Simulation summary

According to rev-vdW-DF2//r2SCAN+rVV10, the reaction SiH2Cl2(g) + H* → SiH2Cl* + HCl(g) (exchange with a surface group; the two bonds swap partners) at a surface Ge atom on hydrogen-passivated germanium (111) surface (1.25 nm² simulation cell) (remark: not checked against measurements) has a precursor-state adsorption energy before reaction (negative = bound) of -0.20 eV, a reaction energy with both reactants and products at infinite separation of 0.45 eV, a ΔE_rxn from the separated reactants to the adsorbed products, prior to desorption of 0.25 eV and an energy needed to release the adsorbed product into the gas phase of 0.20 eV.

According to r2SCAN + T-matrix and Boltzmann transport, Ti on Ga's site in wurtzite GaN (P63mc) (charge +1, no free-carrier scattering, averaged over directions) (remark: this method missed its lab check on dopants that give free carriers; the defect's scattering is probably a little low) has a κ_ph (T = 300 K, n_def = 1 × 10¹⁷ cm⁻³) of 240 W/(m·K), a k_L (300 K, defect conc. 1e18 cm⁻³) of 239 W/(m·K), a phonon thermal conductivity at 300 K and a defect density of 1 × 10¹⁹ cm⁻³ of 230 W/(m·K), a lattice contribution to the thermal conductivity at 300 K with 1 × 10²⁰ defects per cm³ of 180 W/(m·K) and a lattice thermal conductivity at 300 K for a defect concentration of 1 × 10²¹ cm⁻³ of 88.7 W/(m·K).

According to r2SCAN with HSE06 band edges, H_i in rhombohedral aluminum trifluoride (remark: such peaks were too low in GaN) has a PL peak position for radiative hole capture by the 0 charge state of 1.84 eV.

At the r2SCAN+rVV10 level, the reaction [C6H6N]* + Hf(OiPr)4 → OiPr* + [C6H6N]Hf(OiPr)3 (Hf(OiPr)4 = tetraisopropoxohafnium) at a full inhibitor layer of aniline (bound by aniline → C6H6N* + ½ H2; 5.4 per nm²) on clean Cu(111) (1.48 nm² periodic slab model) (remark: not checked against measurements; a surface atom is drawn up, over an unknown barrier; an inhibitor lifts off the surface, over an unknown barrier; an unconfirmed saddle) shows an energy of the transition state with respect to the separated reactants of 1.49 eV and an energy barrier with respect to the adsorbed state of 2.30 eV.

At the r2SCAN on r2SCAN+rVV10 geometries level, a C atom (bonded to 3 H and N; one of 3 alike) of intact adsorbed NMe3 on hydroxylated m-HfO2(-111) with terminal and bridging OH coverages of 2.3 and 2.3 nm⁻² (adsorbate coverage of 0.76 per nm²) shows an initial-state Bader charge of C (no core hole) of 0.27 e, a Bader charge of C with the core hole (hole charge included) of -0.83 e, a change in adsorbate Bader electron population from the ground state to the core-hole state (overestimates electron transfer) of 0.12 and a difference between the highest and lowest initial-state C 1s shifts of like atoms of 0.19 eV.

At the DFT (r2SCAN) level, wurtzite-structure GaN with 8.33% of its cation sites occupied by Fe (stress-free, Ga44Fe4N48 SQS supercell, one configuration) (remark: the same calculation in r2SCAN+rVV10 missed its lab check) shows a high-frequency dielectric constant perpendicular to the c axis of 5.74 and an out-of-plane optical dielectric constant (parallel to c) of 5.92.

According to r2SCAN + transition-state theory, oxygen vacancy in amorphous indium–gallium oxide (In:Ga atomic ratio 1:2) (structure 5, 180 atoms per cell) (remark: a learned potential made the glass; not checked against measurements) has an Arrhenius activation energy of the defect diffusivity (q = +2, 100–400 °C) of 0.85 eV and a log10 of the diffusion prefactor in cm²/s (charge +2, 100 to 400 °C) of -2.8.

At the rev-vdW-DF2 level, Ti(OMe)4 adsorbed on bare CoSi2(111), ending in a Si-Co-Si trilayer (adsorbed without dissociation, 0.91/nm²) (remark: not checked against measurements; counts from the monomer, though the vapour can be largely dimers) shows a ΔE_ads (negative means binding) of -2.31 eV.

At the r2SCAN ΔSCF on r2SCAN+rVV10 geometries level, a C atom (bonded to H and 2 C, and to Ru of the surface) of intact adsorbed Pt(MeCp)Me3 on Ru(0001) slab with an ordered (2×2) overlayer of O adatoms in threefold hcp positions (¼ monolayer) (adsorbate coverage of 0.99 per nm²) (remark: its lab check passed, but had no case like this; partly dissociated, with a bond stretched by over 18%) shows a binding energy of the C 1s photoemission line (zero at the Fermi level, calibrated using one measured line) of 283.33 eV.

According to rev-vdW-DF2, scission of surface-bound Rh(CH3)Cl2 into surface-bound RhCl2 and CH3 on the Al/Rh termination of RhAl(110) (remark: this method puts whole depositions too far uphill) has a ΔE_r (each adsorbed species calculated separately) of -0.29 eV.

At the PBEsol + a Boltzmann size-effect model level, rutile iridium dioxide (single-crystalline, specularity parameter p = 0, average over crystal orientations) (remark: not checked against measurements; its bulk resistivity comes from a calculation that missed its lab check) shows a ρ_film (5 nm, 295 K) of 19.5 micro-ohm cm, a ρ_film (10 nm, 295 K) of 14.1 micro-ohm cm, a ρ_film (20 nm, 295 K) of 11.2 micro-ohm cm and a ρ_film (50 nm, 295 K) of 9.31 micro-ohm cm.

According to r2SCAN+rVV10, wz-ZnO:Na,Ga with 25% Na and 25% Ga as percentages of all cation sites (stress-free, Zn24Na12Ga12O48 SQS supercell, one configuration) has a crystal volume per cation-sublattice site of 24.64 Å³, an axial ratio c/a of 1.586 and an average internal parameter u of 0.3831.

At the DFT (r2SCAN) level, the 10 non-hydroxyl O atoms (those within 4 Å of the defect) at interstitial H (charge -1; as a hydroxyl; nearest metals Ga at 2.6 Å, Zn at 2.6 Å, Ga at 2.7 Å, Zn at 2.7 Å and In at 3.0 Å) in amorphous InGaZnO4 (cooled at 270 K/ps) (remark: not checked against measurements; a learned potential made the glass; it may ionize in a larger cell; metals trap two of the electrons, and in HSE06 such forms are almost never as stable as charge +1; includes a lasting rearrangement of the glass; without the cell's charged background, about 0.2 eV higher per unit of positive charge) shows an initial-state contribution to the mean oxygen 1s binding-energy shift from the same atoms in the absence of the defect of -0.13 eV.

According to ωB97X-D3(BJ), the transition state for the gas-phase abstraction reaction SiH3N(CH3)2 + CH3 → SiH2N(CH3)2 + CH4 (doublet pathway) has an absolute value of the imaginary frequency of 1042 cm^-1, a sum of Hirshfeld charges on the atoms of the first reactant of 0.04 e and a spin density summed over the first reactant's atoms of 0.35.

According to r2SCAN+rVV10, wurtzite-structure AlN with 33.3% of its cation sites occupied by Sc ((0001) growth plane, -1% biaxial strain, one quasi-random Al32Sc16N48 simulation cell, free of domain walls) (remark: not checked against measurements) has a piezoelectric tensor element e33 of 2.16 C/m2, a piezoelectric tensor element e31 of -0.77 C/m2, a piezoelectric tensor element e15 of -0.31 C/m2 and a clamped-film piezoelectric coefficient e31,f of -2.01 C/m2.

According to DFT (r2SCAN), an O atom (bonded to 1 Ga and 2 Zn; 2.91 Å from the defect) at interstitial H (charge +1; as a hydroxyl; nearest metals Ga at 2.5 Å, Zn at 2.5 Å, Zn at 2.5 Å, Zn at 2.6 Å and Zn at 2.9 Å) in amorphous In-Ga-Zn-O (In:Ga:Zn = 1:1:4) (remark: such values missed their lab check; a learned potential made the glass) has a C_Q (e²qQ/h) of ¹⁷O of 4.72 MHz and a quadrupole asymmetry parameter η of 0.17.